Calculated properties

Calculations on the band of the umbrella of SiH3 bonded to Si (one mode per cell) at the reacting site after the step SiH3Cl(g) → SiH3* + Cl* (at two bonded surface atoms (bare Si and bare Si)) on Si(110) with adsorbed H covering the rest of the surface (1.3 nm² cell) with PBEsol (remark: not checked against measurements; the product may have lower forms) yield an infrared intensity (per cell, field normal to the surface) of 74 km/mol.